Relaxed structures from a DFT study of these cases:
- atomic C on the W(100) surface; 1.2 C atoms/nm²
- subsurface interstitial C under the W(100) surface; 1.2 C atoms/nm²
- inward diffusion of C at the W(100) surface; 1.2 C atoms/nm²
- outward diffusion of C at the W(100) surface; 1.2 C atoms/nm²
- the transition state for diffusion of C into the W(100) surface; 1.2 C atoms/nm²

They can include metastable forms, forms that only their symmetry keeps from distorting, and reference structures, such as a clean host or a free molecule. Many lattices were held, and may come from another functional. Learned potentials proposed many of the starting structures, and made any amorphous part.

A slab (1 C and 56 W atoms), relaxed in rev-vdW-DF2 with the first 16 atoms held:
57
Lattice="8.9724 0 0 0 8.9724 0 0 0 23" pbc="T T F"
W 2.243 0 5.5
W 6.729 0 5.5
W 0 2.243 5.5
W 4.486 2.243 5.5
W 2.243 4.486 5.5
W 6.729 4.486 5.5
W 0 6.729 5.5
W 4.486 6.729 5.5
W 0 0 7.086
W 4.486 0 7.086
W 2.243 2.243 7.086
W 6.729 2.243 7.086
W 0 4.486 7.086
W 4.486 4.486 7.086
W 2.243 6.729 7.086
W 6.729 6.729 7.086
W 0.002 2.243 8.66
W 4.484 2.243 8.66
W 2.243 4.489 8.659
W 6.729 4.489 8.66
W 0.003 6.729 8.659
W 4.484 6.729 8.659
W 2.243 8.97 8.659
W 6.729 8.97 8.66
W 2.243 2.243 10.246
W 6.729 2.243 10.229
W 6.729 6.729 10.246
W 0.004 4.49 10.254
W 4.482 4.49 10.254
W 2.243 6.729 10.267
W 0.004 8.968 10.254
W 4.482 8.968 10.254
W 0.024 2.243 11.804
W 4.462 2.243 11.803
W 2.243 4.498 11.816
W 6.729 4.51 11.803
W 0.012 6.729 11.815
W 4.475 6.729 11.816
W 6.729 8.948 11.803
W 2.243 8.96 11.815
W 6.729 2.243 13.262
W 2.243 2.242 13.43
W 6.731 6.73 13.43
W 0.007 4.494 13.458
W 4.477 4.495 13.458
W 2.244 6.729 13.514
W 0.008 8.965 13.458
W 4.478 8.964 13.458
W 2.24 0.11 14.857
W 6.726 0.157 14.908
W 4.641 2.245 14.907
W 8.815 2.245 14.908
W 6.725 4.331 14.907
W 2.24 4.37 14.858
W 4.606 6.73 14.859
W 8.867 6.73 14.857
C 6.728 2.244 15.494

A slab (1 C and 56 W atoms), relaxed in rev-vdW-DF2 with the first 16 atoms held:
57
Lattice="8.9724 0 0 0 8.9724 0 0 0 23" pbc="T T F"
W 2.243 0 5.5
W 6.729 0 5.5
W 0 2.243 5.5
W 4.486 2.243 5.5
W 2.243 4.486 5.5
W 6.729 4.486 5.5
W 0 6.729 5.5
W 4.486 6.729 5.5
W 0 0 7.086
W 4.486 0 7.086
W 2.243 2.243 7.086
W 6.729 2.243 7.086
W 0 4.486 7.086
W 4.486 4.486 7.086
W 2.243 6.729 7.086
W 6.729 6.729 7.086
W 4.483 2.243 8.65
W 8.969 2.243 8.656
W 2.243 4.488 8.658
W 6.731 4.489 8.663
W 4.486 6.73 8.665
W 8.969 6.729 8.665
W 2.242 8.971 8.659
W 6.731 8.969 8.664
W 2.238 2.243 10.239
W 8.968 4.489 10.249
W 2.242 6.729 10.242
W 8.968 8.97 10.248
W 6.735 2.243 10.256
W 4.49 4.5 10.256
W 6.722 6.73 10.262
W 4.49 8.959 10.256
W 4.477 2.244 11.731
W 6.724 0.004 11.847
W 8.963 2.244 11.8
W 2.27 4.502 11.812
W 6.724 4.481 11.845
W 4.48 6.728 11.85
W 8.953 6.73 11.821
W 2.27 8.955 11.815
W 0.049 0.021 13.392
W 2.225 2.244 13.385
W 0.052 4.468 13.395
W 2.237 6.726 13.396
W 6.672 6.727 13.434
W 4.487 0.06 13.523
W 6.696 2.244 13.471
W 4.489 4.426 13.527
C 4.556 2.241 13.903
W 8.791 2.244 14.911
W 7.067 4.56 14.941
W 4.222 6.749 14.942
W 8.77 6.743 14.889
W 7.065 8.891 14.943
W 2.301 4.609 14.955
W 2.295 8.834 14.96
W 3.413 2.238 15.544

A slab (1 C and 56 W atoms), relaxed in rev-vdW-DF2 with the first 16 atoms held:
57
Lattice="8.9724 0 0 0 8.9724 0 0 0 23" pbc="T T F"
W 2.243 0 5.5
W 6.729 0 5.5
W 0 2.243 5.5
W 4.486 2.243 5.5
W 2.243 4.486 5.5
W 6.729 4.486 5.5
W 0 6.729 5.5
W 4.486 6.729 5.5
W 0 0 7.086
W 4.486 0 7.086
W 2.243 2.243 7.086
W 6.729 2.243 7.086
W 0 4.486 7.086
W 4.486 4.486 7.086
W 2.243 6.729 7.086
W 6.729 6.729 7.086
W 2.243 0 8.671
W 6.732 0 8.677
W -0.001 2.242 8.674
W 4.486 2.218 8.656
W 2.217 4.486 8.656
W 6.755 4.486 8.66
W -0.001 6.73 8.674
W 4.486 6.754 8.656
W 4.486 4.486 10.063
W 0.003 0 10.261
W 4.488 0 10.275
W 2.246 2.246 10.278
W 6.726 2.247 10.273
W 0 4.486 10.274
W 2.246 6.726 10.278
W 6.726 6.725 10.273
W 2.258 0 11.827
W 6.732 0 11.844
W 0.002 2.248 11.839
W 0.002 6.724 11.839
W 4.472 2.303 11.862
W 2.306 4.486 11.866
W 6.662 4.486 11.872
W 4.472 6.67 11.861
C 4.485 4.486 12.106
W 0.045 0 13.432
W 4.485 0 13.412
W 0.019 4.486 13.401
W 6.69 2.244 13.497
W 2.254 2.259 13.544
W 2.254 6.713 13.544
W 6.69 6.729 13.498
W 4.485 4.486 14.116
W 2.26 0.001 14.88
W 6.964 0.002 14.939
W 8.784 2.231 14.929
W 8.783 6.743 14.93
W 4.495 2.003 14.972
W 2.028 4.487 14.976
W 7.037 4.487 14.984
W 4.494 6.967 14.972

A slab (1 C and 56 W atoms), relaxed in rev-vdW-DF2 with the first 16 atoms held:
57
Lattice="8.9724 0 0 0 8.9724 0 0 0 23" pbc="T T F"
W 2.243 0 5.5
W 6.729 0 5.5
W 0 2.243 5.5
W 4.486 2.243 5.5
W 2.243 4.486 5.5
W 6.729 4.486 5.5
W 0 6.729 5.5
W 4.486 6.729 5.5
W 0 0 7.086
W 4.486 0 7.086
W 2.243 2.243 7.086
W 6.729 2.243 7.086
W 0 4.486 7.086
W 4.486 4.486 7.086
W 2.243 6.729 7.086
W 6.729 6.729 7.086
W 2.236 0.006 8.655
W 4.482 2.24 8.656
W 8.964 2.249 8.675
W 2.248 4.489 8.656
W 6.737 4.481 8.675
W 0.004 6.731 8.654
W 4.492 6.723 8.655
W 6.725 8.971 8.654
W 8.965 0.015 10.243
W 2.219 2.251 10.249
W 4.51 4.478 10.249
W 2.255 6.738 10.238
W 6.737 6.714 10.243
W 4.474 8.963 10.238
W 6.718 2.234 10.264
W 0.012 4.495 10.264
W 2.242 0.008 11.81
W 4.43 2.204 11.795
W 2.3 4.524 11.795
W 4.488 6.721 11.809
W 0.021 6.751 11.79
W 6.707 8.951 11.789
W 8.908 2.283 11.884
W 6.795 4.448 11.883
W 2.202 2.288 13.398
W 4.53 4.443 13.398
W 6.731 6.755 13.374
W 8.97 8.947 13.372
W 6.429 2.016 13.523
W 0.305 4.718 13.531
W 2.282 6.789 13.459
W 4.446 8.908 13.458
C 7.854 3.368 13.692
W 2.227 0.199 14.899
W 8.953 1.997 14.893
W 6.747 4.731 14.891
W 4.483 6.538 14.896
W 8.767 6.776 14.946
W 6.932 8.935 14.945
W 4.189 2.138 14.956
W 2.55 4.556 14.957

A slab (1 C and 56 W atoms), relaxed in rev-vdW-DF2 with the first 16 atoms held:
57
Lattice="8.9724 0 0 0 8.9724 0 0 0 23" pbc="T T F"
W 2.243 0 5.5
W 6.729 0 5.5
W 0 2.243 5.5
W 4.486 2.243 5.5
W 2.243 4.486 5.5
W 6.729 4.486 5.5
W 0 6.729 5.5
W 4.486 6.729 5.5
W 0 0 7.086
W 4.486 0 7.086
W 2.243 2.243 7.086
W 6.729 2.243 7.086
W 0 4.486 7.086
W 4.486 4.486 7.086
W 2.243 6.729 7.086
W 6.729 6.729 7.086
W 6.741 0.049 8.638
W 4.474 2.194 8.638
W 2.197 4.476 8.639
W 0.046 6.74 8.639
W 8.957 2.258 8.668
W 6.709 4.508 8.696
W 4.506 6.707 8.696
W 2.258 8.957 8.668
W 0.045 0.042 10.273
W 2.198 2.201 10.273
W 6.716 2.248 10.269
W 4.244 4.234 10.272
W 0 4.501 10.272
C 5.608 5.608 10.269
W 2.243 6.714 10.272
W 6.972 6.982 10.272
W 4.5 8.967 10.269
W 6.722 4.518 11.824
W 4.494 6.698 11.824
W 6.761 0.062 11.89
W 4.454 2.181 11.89
W 8.94 2.265 11.863
W 2.203 4.471 11.894
W 0.04 6.744 11.894
W 2.276 8.951 11.863
W 0.055 0.015 13.473
W 2.188 2.228 13.473
W 6.681 2.264 13.469
W 0.025 4.496 13.477
W 4.511 4.468 13.452
W 2.218 6.72 13.477
W 6.705 6.747 13.452
W 4.534 8.952 13.468
W 6.993 0.014 14.943
W 4.223 2.229 14.943
W 8.708 2.268 14.941
W 6.945 4.515 14.917
W 4.271 6.701 14.917
W 2.508 8.948 14.941
W 2.508 4.471 14.951
W 8.707 6.744 14.951

A slab (1 C and 56 W atoms), relaxed in rev-vdW-DF2 with the first 16 atoms held:
57
Lattice="8.9724 0 0 0 8.9724 0 0 0 23" pbc="T T F"
W 2.243 0 5.5
W 6.729 0 5.5
W 0 2.243 5.5
W 4.486 2.243 5.5
W 2.243 4.486 5.5
W 6.729 4.486 5.5
W 0 6.729 5.5
W 4.486 6.729 5.5
W 0 0 7.086
W 4.486 0 7.086
W 2.243 2.243 7.086
W 6.729 2.243 7.086
W 0 4.486 7.086
W 4.486 4.486 7.086
W 2.243 6.729 7.086
W 6.729 6.729 7.086
W 4.483 6.729 8.397
W 2.241 0.004 8.682
W 6.735 0.005 8.68
W 0.001 2.243 8.692
W 4.484 2.243 8.691
W 2.241 4.482 8.682
W 6.735 4.481 8.68
W 0 6.729 8.687
W 2.255 2.243 10.286
W 6.718 2.243 10.291
W 0.003 4.496 10.286
W 4.492 4.526 10.312
W 2.284 6.729 10.308
W 6.686 6.729 10.306
W 4.492 8.933 10.312
W 0.003 8.963 10.286
C 4.488 6.729 10.352
W 2.263 0.005 11.911
W 6.749 0.003 11.906
W 4.476 2.243 11.896
W 8.963 2.243 11.86
W 2.263 4.482 11.911
W 6.749 4.483 11.906
W 8.949 6.729 11.876
W 4.451 6.729 12.304
W 0.037 0.007 13.477
W 2.203 2.243 13.48
W 6.713 2.243 13.484
W 0.037 4.48 13.477
W 4.542 0.052 13.577
W 4.542 4.435 13.578
W 2.113 6.729 13.556
W 6.746 6.729 13.551
W 2.46 0.03 15.007
W 7.019 0.028 14.999
W 4.193 2.243 15.021
W 8.751 2.244 14.959
W 2.46 4.455 15.007
W 7.019 4.458 14.999
W 8.765 6.73 14.994
W 4.108 6.729 15.068

A slab (1 C and 56 W atoms), relaxed in rev-vdW-DF2 with the first 16 atoms held:
57
Lattice="8.9724 0 0 0 8.9724 0 0 0 23" pbc="T T F"
W 2.243 0 5.5
W 6.729 0 5.5
W 0 2.243 5.5
W 4.486 2.243 5.5
W 2.243 4.486 5.5
W 6.729 4.486 5.5
W 0 6.729 5.5
W 4.486 6.729 5.5
W 0 0 7.086
W 4.486 0 7.086
W 2.243 2.243 7.086
W 6.729 2.243 7.086
W 0 4.486 7.086
W 4.486 4.486 7.086
W 2.243 6.729 7.086
W 6.729 6.729 7.086
W 2.239 0.011 8.656
W 4.474 2.246 8.655
W 8.953 2.231 8.662
W 2.262 4.498 8.662
W 6.742 4.483 8.655
W 0.004 6.719 8.656
W 4.494 6.739 8.658
W 6.722 8.962 8.658
W 6.678 2.231 10.234
W 4.538 4.498 10.234
W 2.254 6.772 10.239
W 8.961 8.929 10.24
W 4.472 0.015 10.259
W 2.214 2.267 10.277
W 0.029 4.463 10.277
W 6.743 6.714 10.258
W 2.239 0.005 11.845
W 4.461 2.262 11.845
C 1.122 3.365 11.786
W 6.755 4.467 11.845
W 0.004 6.724 11.845
W 4.515 6.775 11.842
W 6.701 8.927 11.842
W 8.702 2.005 11.886
W 2.514 4.724 11.886
W 4.504 0.008 13.449
W 2.183 2.287 13.414
W 0.06 4.442 13.414
W 6.711 6.722 13.449
W 6.608 2.209 13.503
W 4.608 4.52 13.503
W 2.219 6.799 13.501
W 0.025 8.902 13.501
W 2.473 0.113 14.94
W 8.687 2.154 14.927
W 4.186 2.257 14.941
W 7.03 4.473 14.941
W 2.529 4.575 14.927
W 8.742 6.615 14.94
W 4.273 6.779 14.948
W 6.943 8.923 14.948

A slab (1 C and 56 W atoms), relaxed in rev-vdW-DF2 with the first 16 atoms held:
57
Lattice="8.9724 0 0 0 8.9724 0 0 0 23" pbc="T T F"
W 2.243 0 5.5
W 6.729 0 5.5
W 0 2.243 5.5
W 4.486 2.243 5.5
W 2.243 4.486 5.5
W 6.729 4.486 5.5
W 0 6.729 5.5
W 4.486 6.729 5.5
W 0 0 7.086
W 4.486 0 7.086
W 2.243 2.243 7.086
W 6.729 2.243 7.086
W 0 4.486 7.086
W 4.486 4.486 7.086
W 2.243 6.729 7.086
W 6.729 6.729 7.086
W 2.244 0 8.658
W 6.727 0.001 8.661
W 4.488 2.244 8.666
W 8.969 2.245 8.65
W 2.247 4.485 8.65
W 6.728 4.486 8.666
W 4.489 6.729 8.66
W 8.971 6.729 8.658
W 8.966 0.004 10.235
W 2.244 2.242 10.246
W 8.971 4.488 10.246
W 2.249 6.726 10.235
W 4.488 0.001 10.251
W 6.723 2.247 10.277
W 4.493 4.483 10.277
W 6.728 6.728 10.251
W 6.733 0.014 11.809
W 8.957 2.246 11.774
W 4.484 2.262 11.848
W 2.258 4.483 11.774
W 6.732 4.469 11.848
W 0.007 6.736 11.813
W 4.483 6.716 11.809
W 2.236 8.966 11.812
W 4.497 0.022 13.391
W 8.957 0.045 13.387
W 2.201 2.256 13.402
W 0.04 4.473 13.401
W 2.259 6.684 13.387
W 6.719 6.71 13.39
W 6.728 2.241 13.548
W 4.488 4.49 13.549
W 0.055 2.245 14.835
W 2.185 4.484 14.835
W 0.044 6.968 14.928
W 4.44 6.997 14.891
W 2.2 8.734 14.929
W 6.777 8.708 14.893
W 4.162 2.022 15.015
W 7.049 4.711 15.013
C 5.608 3.364 15.098

A slab (1 C and 56 W atoms), relaxed in rev-vdW-DF2 with the first 16 atoms held:
57
Lattice="8.9724 0 0 0 8.9724 0 0 0 23" pbc="T T F"
W 2.243 0 5.5
W 6.729 0 5.5
W 0 2.243 5.5
W 4.486 2.243 5.5
W 2.243 4.486 5.5
W 6.729 4.486 5.5
W 0 6.729 5.5
W 4.486 6.729 5.5
W 0 0 7.086
W 4.486 0 7.086
W 2.243 2.243 7.086
W 6.729 2.243 7.086
W 0 4.486 7.086
W 4.486 4.486 7.086
W 2.243 6.729 7.086
W 6.729 6.729 7.086
W 2.293 0.009 8.638
W 0.009 2.291 8.64
W 6.72 4.439 8.64
W 4.436 6.72 8.639
W 4.499 2.229 8.668
W 2.23 4.5 8.668
W 8.95 6.75 8.694
W 6.751 8.952 8.694
W 0.252 0.244 10.275
W 6.741 2.241 10.271
W 2.284 2.286 10.271
W 4.446 4.443 10.27
W 8.96 4.489 10.271
W 6.478 6.485 10.275
W 2.236 6.742 10.271
C 7.851 7.851 10.262
W 4.493 8.96 10.271
W 8.926 6.752 11.833
W 6.775 8.95 11.832
W 2.315 0.01 11.892
W 4.488 2.227 11.861
W 8.967 2.297 11.891
W 6.734 4.433 11.891
W 2.241 4.502 11.861
W 4.414 6.72 11.892
W 0.06 0.023 13.459
W 6.688 2.23 13.473
W 2.22 2.259 13.468
W 0.041 4.499 13.473
W 4.508 4.471 13.467
W 2.184 6.732 13.475
W 6.669 6.706 13.458
W 4.545 8.97 13.476
W 2.503 0.013 14.942
W 8.72 2.251 14.942
W 6.982 4.48 14.943
W 4.224 6.715 14.942
W 8.716 6.741 14.912
W 6.985 8.959 14.911
W 4.238 2.244 14.951
W 2.491 4.487 14.952
